Computed values

HfF4(-111), ligand transfer F* + AlCl(CH3)2 → Cl* + AlF(CH3)2, which hands Cl to a top Hf atom (originally bonded to 6 F), 1.78 nm² cell
functional: r2SCAN+rVV10
d_Cl-Hf (new bond, product): 2.31 Å